Calculated properties

Bi2YLi3 (P-3m1, trigonal) by r2SCAN + SOC (remark: The undoped crystal's own electrons and holes change the coefficient by 10 μV/K or more up to 10²⁰ per cm³ at 300 K, up to 10²⁰ at 600 K and up to 10²⁰ at 900 K, and the second set's often at heavier doping and lower temperature too. Those values, of which some even have their sign reversed, hang on the overlap, and on giving electrons and holes the same relaxation time. r2SCAN can close a real gap. HSE06 gives these bands no gap) → undoped conductivity over relaxation time (a, 300 K) 26 ×10¹⁸ per Ω m s, undoped conductivity over relaxation time (a, 600 K) 30 ×10¹⁸ per Ω m s, undoped conductivity over relaxation time (a, 900 K) 36 ×10¹⁸ per Ω m s, undoped conductivity over relaxation time (c, 300 K) 30 ×10¹⁸ per Ω m s, undoped conductivity over relaxation time (c, 600 K) 31 ×10¹⁸ per Ω m s, undoped conductivity over relaxation time (c, 900 K) 33 ×10¹⁸ per Ω m s
SnCa2Se3 (P-3m1, trigonal), temperature: 300 K by r2SCAN+rVV10 → lattice thermal conductivity within one 100 nm grain (a) 1.6 W/(m K), lattice thermal conductivity within one 100 nm grain (b) 1.6 W/(m K), lattice thermal conductivity within one 100 nm grain (c) 1.4 W/(m K)
orthorhombic silicon(IV) sulfide, holes by HSE06 + SOC → Seebeck coefficient at 600 K (doping 1e+18 per cm³) 712 μV/K, Seebeck coefficient at 600 K (doping 1e+19 per cm³) 513 μV/K, Seebeck coefficient at 600 K (doping 1e+20 per cm³) 316 μV/K, Seebeck coefficient at 600 K (doping 1e+21 per cm³) 127 μV/K
PbMgF6 (R-3) by r²SCAN → strongest Raman line 565 cm-1, strongest Raman line percent of area 53, strongest Raman line efficiency 160 ×10⁻⁹ per cm per sr, total Raman efficiency 300 ×10⁻⁹ per cm per sr, mean electronic permittivity 2.30
SnMgAsP (Cc, monoclinic), negative charge carriers (e⁻) by HSE06 + SOC → Seebeck coefficient at 600 K (doping 1e+18 per cm³) -334 μV/K, Seebeck coefficient at 600 K (doping 1e+19 per cm³) -160 μV/K, Seebeck coefficient at 600 K (doping 1e+20 per cm³) -117 μV/K
ordered Cd0.75Zn0.25Te (P-43m, cubic), Zn 2p level, reference: zinc, in space group 194 by r²SCAN → binding energy from the valence band top 1021.51 eV, binding energy shift -0.29 eV, initial state part of the shift -1.22 eV, screening part of the shift 0.92 eV
cobalt(II) metaphosphate (C2/c, monoclinic), temperature: 600 K by r2SCAN+U → cubic forces at classical thermal displacements percent of harmonic 19, four phonon percent of heat carrying phonons scattering 26, tunnelling percent of conductivity 21
AuLa3O6 (P2/m, monoclinic), negative charge carriers (e⁻) by r2SCAN + SOC → Seebeck coefficient at 900 K (doping 1e+18 per cm³) -704 μV/K, Seebeck coefficient at 900 K (doping 1e+19 per cm³) -506 μV/K, Seebeck coefficient at 900 K (doping 1e+20 per cm³) -309 μV/K, Seebeck coefficient at 900 K (doping 1e+21 per cm³) -123 μV/K